First-principles data

| Formula | Symmetry | Theory | Result | experiment |
|---|---|---|---|---|
| Ni2GaO4 | Fd-3m | r2SCAN meta-GGA | average volume per atom 9.8 Å^3/atom | - |
| iridarsenite (iridium diarsenide) | P2_1/c | DFT (PBE) | crystal density 10.50 g/cm^3; energy relative to the most stable decomposition products -96 meV per atom; E_coh per atom 4.89 eV atom⁻¹ | density = 10.92 g/cm³ (iridarsenite) |
| La2Pt | Pnma | r2SCAN meta-GGA | elastic shear modulus 15 GPa; Young's modulus 42 GPa | - |
| Cs3Se4Ta | I-43m | HSEsol | calculated minimum vertical gap between the valence and conduction bands 3.06 eV; crystal density 4.67 g/cm^3 | - |